First-principles data

formula & system & method & remark & result \\
\hline
near-interfacial V_O defect containing 2 added H atoms, a-Al₂O₃ on a-In₃GaZn₂O₈ & z = 0.4 Å into amorphous Al₂O₃, with z = 0 at interface 1 & r²SCAN & one site in one model; one charge is only metastable; the passivant doesn't stay bonded at the defect; the same calculation in HSE06 missed its lab check & +4/+3 trap level above the valence band edge of amorphous In₃GaZn₂O₈ 3.67 eV; +4/+2 trap level above the valence band edge of amorphous In₃GaZn₂O₈ 1.73 eV; +3/+2 trap level above the valence band edge of amorphous In₃GaZn₂O₈ -0.20 eV \\
H_i point defect near the interface of a-HfO₂ on a-In₃GaZn₂O₈ & 0.6 Å inside a-HfO₂ from interface 1, coordinated by 1 O (q = +1) or by 2 Hf and 1 Zn (q = -1) & HSE06 & one site in one model; one charge is only metastable; this method missed its lab check & +1/0 trap level above the valence band edge of amorphous In₃GaZn₂O₈ 4.88 eV; E_CBM(a-In₃GaZn₂O₈) − ε(+1/0) -2.62 eV; +1/0 trap level above the valence band edge of amorphous HfO₂ 5.30 eV; E_CBM(a-HfO₂) − ε(+1/0) 0.25 eV; +1/-1 trap level above the valence band edge of amorphous In₃GaZn₂O₈ 3.14 eV; E_CBM(a-In₃GaZn₂O₈) − ε(+1/-1) -0.88 eV \\